Calculated properties

compound; space group; case; method; result
AgRuScY; P4mm; -; PET-OMat-S (machine-learned potential); lowest ω_opt(Γ) (< 0 if imaginary) 88.81 cm^-1
CaWO4; I41/a; (101) surface, 9.5 Å film; HLE17; conduction band minimum below the vacuum level 3.53 eV